Al3BN4 (space group P-42m), Be substituting for Al (site 2 of 2), under +2.4% of biaxial strain in the (001) plane, 1 in 12
functional: r²SCAN
remark: doubtful: the moment doesn't fit the electron count, so bands are partly filled on this k-mesh
total magnetization of the cell: 0.791 μB
maximum atom-resolved spin moment: 0.105 μB

InGaAlP3 (space group P3m1), Ge substituting for In, 1 in 4
functional: r2SCAN+D3(BJ)
remark: doubtful
total magnetization of the cell: 0.494 μB
maximum atom-resolved spin moment: 0.050 μB

ordered W₀.₅Mo₀.₅O₃ (space group P4mm), neutral O vacancy (next to 1 W), 32 atoms per supercell
functional: PBE
remark: doubtful
total magnetization of the cell: 0.439 μB
maximum atom-resolved spin moment: 0.060 μB

Sc₂Se₂Te (space group R3m), neutral Se vacancy (3-fold site), (0001)-oriented, in-plane biaxial strain of -1%, supercell size 35 atoms
functional: PBE+D3(BJ)
remark: doubtful: the moment doesn't fit the electron count, so bands are partly filled on this k-mesh
total magnetization of the cell: 0.747 μB
maximum atom-resolved spin moment: 0.112 μB

WSe₂, Nb substituting for W in a sheet, doped with 11.1% niobium
functional: HSE06
remark: doubtful: a missing or small moment may come from starting with too little spin, or none
total magnetization of the cell: 0.000 μB
maximum atom-resolved spin moment: 0.000 μB

HfVO₄ (space group Pmn2₁), neutral Hf on the vanadium site, 24 atoms per supercell
functional: PBEsol+U
total magnetization of the cell: 3 μB
maximum atom-resolved spin moment: 1.053 μB

stishovite (SiO₂), F substituting for O, doped with 25% fluorine
functional: r²SCAN
remark: doubtful
total magnetization of the cell: 0.200 μB
maximum atom-resolved spin moment: 0.029 μB

ordered Ge₀.₅Si₂.₅N₄ (space group Pm), C substituting for N (site 7 of 8), 1/16 substitution
functional: vdW-DF
total magnetization of the cell: 1 μB
maximum atom-resolved spin moment: 0.552 μB

SnGe₂N₄ (space group Cc), Fe substituting for Ge (site 2 of 2), doped with 25% iron
functional: mBJ
total magnetization of the cell: 4 μB
maximum atom-resolved spin moment: 3.566 μB

Li2CoTiO4 (space group C2/m), Ni substituting for Li, 25% Ni
functional: PBE
total magnetization of the cell: 7 μB
maximum atom-resolved spin moment: 2.278 μB

beta-CaB₂H₈ (space group P4₂/m), Zn substituting for B, doped with 25% zinc
functional: SCAN
remark: doubtful
total magnetization of the cell: 0.200 μB
maximum atom-resolved spin moment: 0.050 μB

Na₃SbSeS₃ (space group R3m), Mo substituting for Sb, 1/4 substitution
functional: r2SCAN+rVV10
total magnetization of the cell: 1 μB
maximum atom-resolved spin moment: 0.587 μB

HfSnSe₄ (space group P3̄m1), I substituting for Se (next to 3 Hf), 1/16 substitution
functional: TPSS
remark: doubtful
total magnetization of the cell: 0.333 μB
maximum atom-resolved spin moment: 0.059 μB

Na₂Cu₂TeO₆ (space group C2/m), vanadium substituting for Te, 1/4 substitution
functional: r²SCAN
total magnetization of the cell: 1 μB
maximum atom-resolved spin moment: 0.646 μB

marcasite FeS₂, neutral Fe vacancy, 48 atoms per supercell
functional: LDA
total magnetization of the cell: 1.965 μB
maximum atom-resolved spin moment: 0.404 μB

GaS, Sb substituting for S in a sheet, 1 in 18
functional: PBE
total magnetization of the cell: 1 μB
maximum atom-resolved spin moment: 0.156 μB

ScGaO₃ (space group R3̄), Zn substituting for Sc, 1/8 substitution
functional: PBE
total magnetization of the cell: 0.999 μB
maximum atom-resolved spin moment: 0.083 μB

WMoSe₃Te (space group P3m1), Sb substituting for Te (next to 3 Mo), 1/6 substitution
functional: PBE+D3(BJ)
remark: doubtful
total magnetization of the cell: 0.371 μB
maximum atom-resolved spin moment: 0.055 μB

RbZn₄As₃ (space group P4/mmm), neutral As vacancy (4-fold site), 32 atoms per supercell
functional: r2SCAN+rVV10
remark: doubtful: the moment doesn't fit the electron count, so bands are partly filled on this k-mesh
total magnetization of the cell: 0.782 μB
maximum atom-resolved spin moment: 0.054 μB

TiSn3S7Te (space group R3m), neutral S vacancy (site 3 of 3), 24-atom cell
functional: PBEsol
remark: doubtful
total magnetization of the cell: 0.255 μB
maximum atom-resolved spin moment: 0.064 μB

monoclinic HfO2 (space group P21/c), N substituting for O (4-fold site), 12.5% N
functional: r²SCAN
total magnetization of the cell: 1 μB
maximum atom-resolved spin moment: 0.516 μB

Cs₂PtI₆ (space group Fm3̄m), In substituting for Pt, 1/4 substitution
functional: PBE
remark: doubtful
total magnetization of the cell: 0.345 μB
maximum atom-resolved spin moment: 0.028 μB

ordered Ge₀.₅Si₀.₅O₂ (space group Cc), Al substituting for Si, doped with 25% aluminum
functional: r²SCAN
total magnetization of the cell: 1 μB
maximum atom-resolved spin moment: 0.192 μB

MgZn₂O₃ (space group P3m1), Fe substituting for Zn (site 4 of 4), doped with 25% iron
functional: r²SCAN
remark: doubtful: the moment doesn't fit the electron count, so bands are partly filled on this k-mesh
total magnetization of the cell: 4.181 μB
maximum atom-resolved spin moment: 3.735 μB